Computed values

Crystal & Method & Remark & E$_{segr}$ vs the solute in its ground-state site in bulk Rh (<0 = bound) [eV] \\
\hline
Li diffusion along the Σ5 (310)[001] symmetric tilt grain boundary in fcc Rh & RPBE & the same calculation in r2SCAN missed its lab check & -0.32 \\